| Formula | Symmetry | Theory | Remark | Formation energy [eV per atom] |
|---|---|---|---|---|
| TiInSn | Cmcm | r2SCAN | - | -0.18 |
| LiIrAs2O6 | R3, no. 146 | HSE06 | doubtful: it relaxed to a cell whose proportions differ from the given one's by over 8% | -1.17 |